Computed values

compound & space group & system & theory & remark & result \\
\hline
C15 CaRh$_2$ & - & substitutional Ni on the Rh site, 1 of 16 replaced & r2SCAN+rVV10 & - & energy of substitution 0.23 eV \\
titanium digermanide & #71 & (010) slab, 8.8-Å-thick slab & DFT-PBEsol & - & workfunction 4.25 eV \\
Zn$_2$PI & #160 & free-standing 2D crystal, 3-layer stack & HSE06@PBE & doubtful & electron affinity 3.10 eV \\
M'-yttrium tantalate & - & (010) slab, 10.8-Å-thick slab & DFT-PBEsol & - & specific surface energy 0.74 J m⁻² \\
Hf$_2$Zr$_2$Te$_5$Se$_3$ & - & free-standing 2D crystal & DFT-PBEsol & - & mean NN distance 2.741 Å; vertical height h between the lowest and highest atoms 3.748 Å; cell parameter a 3.794 Å; cell parameter along the b axis 13.28 Å; avg. distance from Te to its 3 NNs 2.876 Å \\
C15 HfZn$_2$ & #227 & neutral O interstitial defect, 24-atom simulation cell & DFT (LDA) & - & density of states within about 0.4 eV of the Fermi energy 0.717 states/eV per atom \\
PtNiGa$_2$ & #123 & (110) slab, 8.5-Å-thick slab & DFT-PBEsol & - & workfunction 4.83 eV \\
sodium yttrium sulfide & #166 & (11-20) slab, 4.0-Å-thick slab & DFT (r2SCAN) & - & specific surface energy 0.77 J m⁻² \\
Cd$_3$Zn$_3$Se$_3$Te$_2$S & #8 & - & PET-OMat-S (machine-learned potential) & - & bulk modulus B$_0$ 46 GPa \\
TiWNi$_2$ & #123 & (110) slab, 7.5-Å-thick slab & DFT-PBE & - & magnetic moment 0.00 μB per atom \\
YInSSe$_2$ & - & free-standing 2D crystal & WC & doubtful & electron affinity 5.09 eV \\
SnSi$_2$Ge$_3$ & #156 & - & DFT (r2SCAN) & - & cell parameter a 4.044 Å; c 20.09 Å \\
HgZn$_5$S$_3$Se$_3$ & #156 & substitutional Al on the Zn site (site 1 of 5), 1 of 15 replaced & DFT (LDA) & doubtful: it includes the strain energy of another functional's geometry & energy of substitution 0.53 eV \\
AlGaAs$_2$ & #115 & (100) slab, 14.3-Å-thick slab & HSE06@PBE & - & calculated E$_g$ (direct) 1.829 eV \\
zinc germanium nitride & #160 & (11-20) slab, 4.8-Å-thick slab & DFT-PBEsol & - & electron affinity 5.11 eV \\
In$_3$PSb$_2$ & #44 & (010) slab, 6.7-Å-thick slab & PBE+D3(BJ) & - & electron affinity 4.46 eV \\
InScZnO$_4$ & #160 & (11-20) slab, 5.1-Å-thick slab & DFT-PBEsol & - & electron affinity 3.63 eV \\
GaAl2NP2 & I-4m2 & (100) surface, 7.3 Å film & DFT (LDA) & - & ionization potential (IP) 5.18 eV \\
W$_3$MoS$_5$Se$_3$ & #8 & neutral S-site vacancy (site 3 of 5), 24-atom simulation cell & PBE+D3(BJ) & - & mean radial displacement of the defect's first coordination shell (positive outward) -0.046 Å; maximum host-atom displacement 0.072 Å \\
Pd$_3$Li & #221 & (111) slab, 9.0-Å-thick slab & DFT-PBE & - & specific surface energy 1.14 J m⁻² \\
Co$_2$GeSi & #4 & (100) slab, 4.5-Å-thick slab & DFT-PBE & doubtful: it includes the strain energy of another functional's geometry & specific surface energy 1.34 J m⁻² \\
niobium gallium carbide & #194 & neutral H interstitial defect, 32-atom simulation cell & DFT (LDA) & - & maximum host-atom displacement 0.087 Å \\
Ni$_2$AsSb & #187 & (11-20) slab, 3.8-Å-thick slab & DFT (r2SCAN) & - & workfunction 4.55 eV \\
Hf$_2$ZrTiO$_8$ & #82 & - & WC & doubtful: the cell and its end members may not have kept one structure & ΔH$_{mix}$ relative to HfZrO$_4$ (I41/a) and HfTiO$_4$ (I41/a) 3.803 meV per atom \\
SnSiGe$_8$C$_2$ & #8 & - & DFT (r2SCAN) & - & average volume per atom 19.6 A^3/atom \\
FeNiB$_2$ & #31 & (100) slab, 9.2-Å-thick slab & BLYP & doubtful & density of states within about 0.2 eV of the Fermi energy 0.401 states/eV per atom \\
HfZr$_3$O$_8$ & #25 & - & HSE06@PBE & - & calculated largest spacing between adjacent energy levels near the Fermi level 6.161 eV; calculated E$_{LUMO}$ − E$_{HOMO}$ 6.161 eV \\
GaAlP2 & P-4m2 & neutral P vacancy, 32-atom cell & DFT-PBEsol & doubtful & net spin magnetic moment per cell 0.476 μB; largest on-site spin moment 0.059 μB \\
Ga$_5$P$_2$As$_3$ & #8 & (010) slab, 3.9-Å-thick slab & DFT-PBEsol & - & electron affinity 3.75 eV \\
theta-Al2Cu & I4/mcm & Au substituting for Cu, 1 in 8 & DFT (LDA) & - & energy of substitution -0.21 eV \\
ScInO$_3$ & #12 & (100) slab, 5.8-Å-thick slab & DFT (LDA) & - & calculated E$_{gap}$ 2.47 eV \\
IrAsI & #156 & free-standing 2D crystal, 2-layer stack & PBE+D3(BJ) & doubtful & workfunction 4.30 eV \\